{"compound": "(0001)-oriented Co3Ga4 surface", "space_group": "No. 166", "system": "6.4-Å-thick slab", "method": "DFT-r2SCAN", "E_vac − EF [eV]": 4.7}
{"compound": "(100)-oriented Co3Al2B2 surface", "space_group": "No. 65", "system": "5.8-Å-thick slab", "method": "PBEsol+DMFT", "long-time d-shell moment in the paramagnet (maximum over sites) [μ_B]": 1.147, "max. instantaneous d moment [μ_B]": 1.644, "ratio of the quasiparticle effective mass to the band mass": 2.216}